Calculated properties

Ir 2-atom cluster on dimerized Si(100)-(2×1) carrying a single H on every dimer atom, lowest-energy configuration found, surface reaction allowed / DFT-PBEsol (remark: the same calculation in r2SCAN+rVV10 missed its lab check; it reacts with the surface, and a lower structure may well be missing) / −E_form per atom of the adsorbed cluster, relative to isolated adatoms (positive = stable) 0.34 eV / per-atom energy with the bulk metal as zero 1.32 eV / per-atom atomization energy of the supported cluster, to free atoms and the bare surface 7.06 eV
gas-phase reaction Ga(NEt2)3 → Ga(NHEt)(NEt2)2 + C2H4 / CCSD(T)//PBE0-D3(BJ) (remark: not checked against measurements) / HTS − H_reactants at 298 K, single step 267.4 kJ mol⁻¹
otherwise hydrogen-covered germanium (001)-(2×1) surface with a silicon top layer, reaction Cl* + H* → HCl(g) (recombinative desorption) with one atom from each of two neighbouring top atoms that aren't dimerised (SiH-Cl and SiH-H), periodic surface cell, 2.56 nm² / HSE06-D3(BJ)//r2SCAN+rVV10 (remark: not checked against measurements) / reaction energy ΔEr to the isolated products 1.02 eV / surface reaction energy excluding product desorption 0.85 eV / desorption energy of the gaseous product 0.17 eV
pristine TiN(100), WCl5 adsorbed on a full inhibitor layer of acetylacetone (enol) (bound by Hacac → C5H7O2* + ½ H2; 3.4 per nm²), less one molecule per cell,, simulation cell cross-section 1.78 nm² / r2SCAN+rVV10 / shortest distance from the molecule's Cl to the surface's Ti 2.41 Å / precursor W height above the top non-hydrogen atom of the undisturbed layer -1.9 Å / Q_Bader(adsorbate) -1.30 e
a-Al₂O₃ (7.2 OH/nm²), reaction C8H17S* → C8H16 + SH* at a full inhibitor layer of 1-octanethiol (bound by OctSH + OH* → C8H17S* + H2O; 4.5 per nm²), simulation cell cross-section 1.11 nm² / transition-state theory on rev-vdW-DF2//r2SCAN+rVV10 (remark: r2SCAN+rVV10 missed its lab check on layers' densities and losses; one patch of a glass that a learned potential made; the loss may only thin the layer; the slab has a lower form; with estimated vibrations) / log₁₀ of the net reaction rate per surface site (s⁻¹) at 150 °C, side reactions ignored -11.2 / log₁₀ of the net reaction rate per surface site (s⁻¹) at 250 °C, side reactions ignored -6.4 / log₁₀ of the net reaction rate per surface site (s⁻¹) at 350 °C, side reactions ignored -3.2 / log₁₀ of the net reaction rate per surface site (s⁻¹) at 450 °C, side reactions ignored -0.9
CH₂CH* → CH₂C* + H* on Mo(321) / RPBE//rev-vdW-DF2 / intrinsic activation energy of the surface step, from the adsorbed reactant 0.40 eV
gaseous Hf(MeCp), name: (methylcyclopentadienyl)hafnium / binary-encounter-Bethe (BEB) theory on Hartree-Fock orbitals with an ωB97M-V threshold (remark: not checked against measurements; its ionization threshold is unsure; Hartree-Fock's electronic state may differ from DFT's) / Maxwell-averaged electron ionisation rate coefficient ⟨σv⟩ at Te = 2 eV 3.5e-15 m³/s / Maxwell-averaged electron ionisation rate coefficient ⟨σv⟩ at Te = 3 eV 1.4e-14 m³/s / Maxwell-averaged electron ionisation rate coefficient ⟨σv⟩ at Te = 5 eV 5.3e-14 m³/s / Maxwell-averaged electron ionisation rate coefficient ⟨σv⟩ at Te = 10 eV 1.8e-13 m³/s
reaction NiCp(NO)(g) + 2 SiH3CH3(g) → NiSi2(s) + 1/3 CpH(g) + 2/3 C2H2(g) + HCN(g) + CO(g) + 10/3 H2(g) + 2 CH3(g) / ωB97M(2) with measured sublimation enthalpies and rev-vdW-DF2's formation energy of the solid (remark: the same calculation in ωB97M-V missed its lab check) / heat of reaction at 298 K (ΔH) 4.13 eV
Al,F-codoped polar orthorhombic HfO₂ (Pca2₁) with Al on 6.25% of cation sites and F on 3.12% of anion sites, zero pressure, single Hf₃₀Al₂O₆₂F₂ SQS realization, uniform (no nucleation or domain walls) switching through the tetragonal phase / r2SCAN+rVV10 (remark: the tetragonal structure is distorted) / average anion displacement relative to the cations 0.517 Å / effective charge per anion over the polarisation reversal path -1.88 e
gaseous SeO2Cl2⁻, doublet, anion of: dichlorodioxoselenium / ωB97X-D3(BJ) / distance from central Se to ligand O 1.607 Å / distance from central Se to ligand Cl 2.427 Å / angle Cl-Se-Cl 124 ° / Cl–Se–O interatomic angle 105 ° / angle O-Se-O 114 °
charge-compensated Ga-doped tetragonal Hf₀.₅Zr₀.₅O₂ (P42/nmc) with Ga on 6.25% of cation sites and vacancies on 1.56% of O sites, epitaxially strained to the (001) plane of the polar phase at 0% biaxial strain, in its own lowest-energy orientation, single Hf₁₅Zr₁₅Ga₂O₆₃ SQS / DFT-PBEsol (remark: not checked against measurements; the tetragonal cell is distorted, and is tetragonal only on average) / average ion-clamped dielectric constant ε∞ 5.25
amorphous Ga₂O₃, 12 O atoms (those within 4 Å of the defect) at an O vacancy (charge +2; the missing O was bonded to 3 Ga; nearest metals Ga at 2.1 Å, Ga at 2.1 Å, Ga at 2.3 Å, Ga at 2.7 Å and Ga at 3.1 Å) / DFT (r2SCAN) (remark: not checked against measurements; a learned potential made the glass; without the cell's charged background, about 0.2 eV higher per unit of positive charge) / average initial-state O 1s core-level binding energy shift relative to the same atoms in the defect-free structure 0.36 eV
NFCl + Cl channel of gas-phase NFCl₂ dissociation / CCSD(T)//ωB97X-D3(BJ) (remark: not checked against measurements) / 0 K bond dissociation energy 1.50 eV
gaseous PhCF3, name: trifluoromethylbenzene / binary-encounter-Bethe (BEB) theory on Hartree-Fock orbitals with an ωB97M-V threshold (remark: not checked against measurements) / Maxwell-averaged electron ionisation rate coefficient ⟨σv⟩ at Te = 2 eV 3e-16 m³/s / Maxwell-averaged electron ionisation rate coefficient ⟨σv⟩ at Te = 3 eV 2.3e-15 m³/s / Maxwell-averaged electron ionisation rate coefficient ⟨σv⟩ at Te = 5 eV 1.5e-14 m³/s / Maxwell-averaged electron ionisation rate coefficient ⟨σv⟩ at Te = 10 eV 8.7e-14 m³/s
polar orthorhombic (Pca21) Hf0.25Zr0.75O2 with Ce on 3.12% of the cation sites, stress-free, one quasi-random Zr24Hf7CeO64 cell, single domain, axis 1 the long one and 3 along the polarization as counted from fluorite / r2SCAN+rVV10 (remark: not checked against measurements) / piezoelectric strain constant d33 -2.8 pm/V / piezoelectric strain constant d31 -2.4 pm/V / piezoelectric strain constant d32 -2.8 pm/V / piezoelectric strain constant d15 -2.6 pm/V / piezoelectric strain constant d24 7.9 pm/V / clamped-film piezoelectric coefficient d33,f along c -4.48 pm/V
a Si dangling bond (backed by three Si) near the interface of SiO2 on Si0.75Ge0.25(001) strained to Si, 0.8 Å into the Si0.75Ge0.25 from interface 2, total charge 0, reaction: Si-H + H2O → Si-OH + H2 / r2SCAN + harmonic transition-state theory (remark: one path at one site in one model; only H's modes are counted; no tunnelling; not checked against measurements) / H/D KIE for the forward step at 125 °C 4.5 / H/D KIE for the forward step at 400 °C 2.7 / KIE (kH/kD) of the reverse reaction at 125 °C 2.3 / KIE (kH/kD) of the reverse reaction at 400 °C 2.1